First-principles data

| formula | symmetry | method | formation energy from the elements [eV atom⁻¹] |
|---|---|---|---|
| samarium oxymolybdate | No. 15 | DFT-HSE06 | -2.98 |
| Ta8Ru | I4/mmm | r²SCAN+rVV10 | -0.15 |